Calculated properties

DD-r2SCANH with spin-orbit coupling run on LiCuBeSnS₄ (space group I4̄) finished: minimum direct energy gap less the fundamental gap with the dielectric-dependent hybrid DD-r²SCANH = 0.00 eV
the study of adsorption in HSE06+D4 (starting from r2SCAN's structures) run on Hf₅Ge₄ (space group Pnma), (010)-oriented surface finished: HSE06-D4 Ead of H = -1.31 eV, HSE06-D4 Ead of N = -2.18 eV, E_ads(H) − E_ads(N) (HSE06+D4) = 0.87 eV
r²SCAN run on ScRh₂Si₂ (space group I4/mmm) finished: net magnetic moment μ = 0.00 μB/atom
r²SCAN run on Ba2Ac3AsS4 (space group I4/mmm) finished: signed distance to the hull of all other phases (positive above) = 12 meV/atom, DOS at the Fermi level = 0.32 per eV per atom
r²SCAN run on BaLa₂Ir₂H₁₂Te (space group C2/m) finished: heat of formation = -0.77 eV atom⁻¹
r²SCAN run on Ag₁₅Pd₂Ir₁₅S₃₂ (space group P2/m) finished: mean atomic volume = 19.5 Å³/atom
r2SCAN+rVV10 run on CuHg₆Zn₈CmSe₈S₈ (space group Cm) finished: modulus of rigidity (G) = 17 GPa, elastic modulus (E) = 48 GPa
PBEsol run on Tc₃C (space group P6̄m2) finished: heat of formation = -0.06 eV atom⁻¹